{"formula": "CsMgAuS2", "sg": "Cmme", "xc": "r²SCAN+rVV10", "gap slope with pressure [meV/GPa]": -133, "theoretical gap slope with log volume [eV]": 3.71, "theoretical least direct gap slope with log volume [eV]": 3.71, "hydrostatic bulk modulus [GPa]": 27.9}
{"formula": "Sr7Y6SF30", "sg": "R-3", "xc": "DFT (r2SCAN)", "gap slope with pressure [meV/GPa]": 47.2, "theoretical gap slope with log volume [eV]": -4.43, "theoretical least direct gap slope with log volume [eV]": -4.43, "hydrostatic bulk modulus [GPa]": 93.9}
{"formula": "CoO6Sc2Ti", "sg": "R3, #146", "xc": "r²SCAN+U", "gap slope with pressure [meV/GPa]": -12.9, "theoretical gap slope with log volume [eV]": 2.30, "theoretical least direct gap slope with log volume [eV]": 2.16, "log moment slope with log volume": 0.03, "hydrostatic bulk modulus [GPa]": 178}
{"formula": "F2O2Sr2", "sg": "C2/m, #12", "xc": "DFT (r2SCAN)", "gap slope with pressure [meV/GPa]": 5.3, "theoretical gap slope with log volume [eV]": -0.40, "theoretical least direct gap slope with log volume [eV]": -0.75, "hydrostatic bulk modulus [GPa]": 76.2}
{"formula": "CaF6Pd", "sg": "P-31c, #163", "xc": "DFT (r2SCAN)", "gap slope with pressure [meV/GPa]": -0.4, "theoretical gap slope with log volume [eV]": 0.01, "theoretical least direct gap slope with log volume [eV]": 0.01, "hydrostatic bulk modulus [GPa]": 24.6}
{"formula": "O4SbSc", "sg": "Cmmm, #65", "xc": "DFT (r2SCAN)", "gap slope with pressure [meV/GPa]": 32.6, "theoretical gap slope with log volume [eV]": -6.09, "theoretical least direct gap slope with log volume [eV]": -6.09, "hydrostatic bulk modulus [GPa]": 187}
{"formula": "Ba3SrMg2Si4O14", "sg": "Cm", "xc": "DFT (r2SCAN)", "gap slope with pressure [meV/GPa]": 63.2, "theoretical gap slope with log volume [eV]": -5.75, "theoretical least direct gap slope with log volume [eV]": -5.50, "hydrostatic bulk modulus [GPa]": 91.0}
{"formula": "Cu3O16P4Sr3", "sg": "P21/c, #14", "xc": "DFT (r2SCAN)", "gap slope with pressure [meV/GPa]": 1.2, "theoretical gap slope with log volume [eV]": -0.08, "theoretical least direct gap slope with log volume [eV]": -0.17, "log moment slope with log volume": 0.07, "hydrostatic bulk modulus [GPa]": 69.5}
{"formula": "Ca2Fe2O5", "sg": "Ima2", "xc": "r²SCAN+U", "gap slope with pressure [meV/GPa]": -21.5, "theoretical gap slope with log volume [eV]": 2.94, "theoretical least direct gap slope with log volume [eV]": 2.54, "log moment slope with log volume": 0.09, "hydrostatic bulk modulus [GPa]": 137}
{"formula": "O3-type CrNaO2", "xc": "r²SCAN+U", "gap slope with pressure [meV/GPa]": 11.9, "theoretical gap slope with log volume [eV]": -1.61, "theoretical least direct gap slope with log volume [eV]": -1.49, "log moment slope with log volume": 0.17, "hydrostatic bulk modulus [GPa]": 135}
{"formula": "Ho2O6S", "sg": "C2/c, #15", "xc": "DFT (r2SCAN)", "remark": "4f levels left out", "gap slope with pressure [meV/GPa]": 18.2, "theoretical gap slope with log volume [eV]": -2.54, "theoretical least direct gap slope with log volume [eV]": -2.11, "hydrostatic bulk modulus [GPa]": 139}
{"formula": "Ba2Cu2O11Tb2Ti2", "sg": "P4/mmm, #123", "xc": "DFT (r2SCAN)", "remark": "4f levels left out; 4f moments left out", "gap slope with pressure [meV/GPa]": 7.2, "theoretical gap slope with log volume [eV]": -0.99, "log moment slope with log volume": 0.10, "hydrostatic bulk modulus [GPa]": 138}
{"formula": "BiCa2", "sg": "I4/mmm, #139", "xc": "r²SCAN+rVV10", "gap slope with pressure [meV/GPa]": -26.0, "theoretical gap slope with log volume [eV]": 0.91, "theoretical least direct gap slope with log volume [eV]": 1.80, "hydrostatic bulk modulus [GPa]": 35.1}
{"formula": "In3PTe3", "sg": "Pmn21, #31", "xc": "r²SCAN+rVV10", "gap slope with pressure [meV/GPa]": 64.3, "theoretical gap slope with log volume [eV]": -2.21, "theoretical least direct gap slope with log volume [eV]": -2.21, "hydrostatic bulk modulus [GPa]": 34.4}
{"formula": "Li3(NH3)12AsSe4", "sg": "I-43m", "xc": "r²SCAN+rVV10", "gap slope with pressure [meV/GPa]": 115, "theoretical gap slope with log volume [eV]": -1.75, "theoretical least direct gap slope with log volume [eV]": -1.71, "hydrostatic bulk modulus [GPa]": 15.3}
{"formula": "YAg2ScS4", "sg": "P2/m", "xc": "DFT (r2SCAN)", "gap slope with pressure [meV/GPa]": 5.6, "theoretical gap slope with log volume [eV]": -0.37, "theoretical least direct gap slope with log volume [eV]": -0.35, "hydrostatic bulk modulus [GPa]": 66.4}